Calculated properties

[RPBE on r2SCAN+rVV10 geometries] RuO2/o-Hf0.5Zr0.5O2/RuO2 stack in short circuit ((001)-oriented Pca2_1 film, O-terminated (100) electrodes), 8 cation planes thick, ordered alloy, rutile RuO2 strained to fit the film, abrupt single-domain model, polarization counted from cubic fluorite, with 1/2 O added for each outermost cation at its top interface (remark: not checked against measurements; sensitive to spin): polarisation-induced change in mean electron barrier Δφn (both interfaces, up state minus down state) = 0.63 eV
[RPBE on r2SCAN+rVV10 geometries] a shorted capacitor of polar (Pca21) Hf0.5Zr0.5O2 (001) between W(110) electrodes, 8 cation planes thick, ordered alloy, bcc W strained to fit the film, abrupt single-domain model, polarization counted from cubic fluorite, with Ru in place of the metal of the electrode's first plane at its top interface (remark: not checked against measurements; an electrode reconstructed): polarisation-induced change in mean electron barrier Δφn (both interfaces, up state minus down state) = 0.05 eV, up-polarity energy with respect to down polarity = -0.38 J/m²
[TASK on r2SCAN+rVV10 geometries] short-circuited Mo(110)/ZrO2(001)/Mo(110) capacitor with a polar Pca2_1 film, 8 cation planes thick, bcc Mo strained to fit the film, abrupt single-domain model, polarization counted from cubic fluorite, with 1/2 H added for each outermost cation at its top interface (remark: not checked against measurements): polarisation-induced change in mean electron barrier Δφn (both interfaces, up state minus down state) = -0.11 eV
[PBEsol on r2SCAN+rVV10 geometries] short-circuited W(110)/HfO2(001)/W(110) capacitor with a polar Pca2_1 film, 8 cation planes thick, bcc W strained to fit the film, abrupt single-domain model, polarization counted from cubic fluorite, with 1/2 O removed and 1/2 N added for each outermost cation at its top interface (remark: not checked against measurements): polarisation-induced change in mean electron barrier Δφn (both interfaces, up state minus down state) = -0.47 eV, up-polarity energy with respect to down polarity = 0.09 J/m²
[LDA on r2SCAN+rVV10 geometries] CoSi2(001)/Pca2_1-Hf0.5Zr0.5O2(001)/CoSi2(001) junction in short circuit with Si termination of both electrodes, 8 cation planes thick, ordered alloy, fluorite-type CoSi2 strained to fit the film, abrupt single-domain model, polarization counted from cubic fluorite, with 1/2 H added for each outermost cation at its top interface (remark: not checked against measurements; the electrode is strained by up to 5.1%): polarisation-induced change in mean electron barrier Δφn (both interfaces, up state minus down state) = -0.17 eV, up-polarity energy with respect to down polarity = 0.50 J/m²
[r2SCAN+rVV10] short-circuited Ir/o-Hf0.5Zr0.5O2/Ir heterostructure (polar Pca2_1 phase, all layers (111)-oriented), 6 cation planes thick, ordered alloy, fcc Ir strained to fit the film, abrupt single-domain model, polarization counted from cubic fluorite, with 1/2 O added and 1/2 H added for each outermost cation at its top interface (remark: not checked against measurements): polarisation-induced change in mean electron barrier Δφn (both interfaces, up state minus down state) = 0.13 eV, up-polarity energy with respect to down polarity = -0.35 J/m², first-order estimate of the voltage applied to the top electrode for equal stability of both polarities = 0.49 V